DFT results

tetragonal GaMnGe(100) slab (space group P4/nmm), top layer GaMnGe, then GaMnGe by DFT-r2SCAN -> Δz of surface Mn (positive away from the slab center) 0.07 Å, Δz of surface Ga (positive away from the slab center) -0.09 Å, Δz of surface Ge (positive away from the slab center) -0.02 Å
rhombohedral Mo₆CdS₈(01-12) slab (space group R-3), top layer S, then S and Mo by DFT-r2SCAN -> Δz of surface S (positive away from the slab center) 0.12 Å
monoclinic CoNbHfSi₂(20-1) slab (space group C2/m), top layer Hf, then NbSi by DFT-r2SCAN -> Δz of surface Hf (positive away from the slab center) -0.08 Å
monoclinic Al₃LaCaO₇(10-1) slab (space group P2₁), top layer O, then CaAlO by DFT-r2SCAN -> Δz of surface O (positive away from the slab center) -0.14 Å
B2 HgLi(100) slab, top layer half a plane of Li, then Hg by DFT-r2SCAN -> Δz of surface Li (positive away from the slab center) -0.28 Å
tetragonal Ir₃NiTi₄(114) slab (space group I4/mmm), top layer Ir3NiTi4, then Ir3NiTi4 by DFT-r2SCAN -> Δz of surface Ir (positive away from the slab center) -0.19 Å, Δz of surface Ti (positive away from the slab center) 0.07 Å, Δz of surface Ni (positive away from the slab center) -0.24 Å
orthorhombic Nd₂Te₃(100) slab (space group Pnma), top layer Te, then Nd and Te by r2SCAN+rVV10 -> Δz of surface Te (positive away from the slab center) 0.14 Å
pentahydroborite (CaB₂O(OH)₆·2H₂O), (001) slab, top layer H, then H, O (out of OH), H, H (out of OH) and O by r2SCAN+rVV10 -> Δz of surface H (positive away from the slab center) -0.89 Å
orthorhombic CdKCl₃(101) slab (space group Pnma), top layer Cl, then K by r2SCAN+rVV10 -> Δz of surface Cl (positive away from the slab center) -0.05 Å
triclinic Lu₂CuS₂O₁₄Te₂(010) slab (space group P-1), top layer O, then 2 O by DFT-r2SCAN -> Δz of surface O (positive away from the slab center) -0.02 Å
LaNiPN (space group P4/nmm), (100) surface, ending in LaNiPN over LaNiPN by DFT-r2SCAN -> Δz of surface La (positive away from the slab center) -0.12 Å, Δz of surface Ni (positive away from the slab center) -0.17 Å, Δz of surface P (positive away from the slab center) 0.03 Å, Δz of surface N (positive away from the slab center) -0.18 Å
tetragonal CuBaSF(100) slab (space group P4/nmm), top layer CuBaSF, then CuBaSF by DFT-r2SCAN -> Δz of surface Ba (positive away from the slab center) -0.01 Å, Δz of surface Cu (positive away from the slab center) -0.69 Å, Δz of surface S (positive away from the slab center) -0.04 Å, Δz of surface F (positive away from the slab center) 0.33 Å